## hexagonal La2O3 (space group P-3m1), Al on La's site next to a vacancy of O, charge +1, spin 1/2, on the O site with 6 La at a mean 2.73 Å, about Cs symmetry, nucleus: La with 6 O at 2.34 to 2.77 Å, 3.89 Å from the atom with the most spin, mean of 2 alike
r2SCAN on HSE06 geometries results
remark: the isotropic part lacks core polarization
¹³⁹La isotropic hyperfine coupling constant: 207 MHz
b(¹³⁹La) (A∥ = a_iso + 2b): 23.6 MHz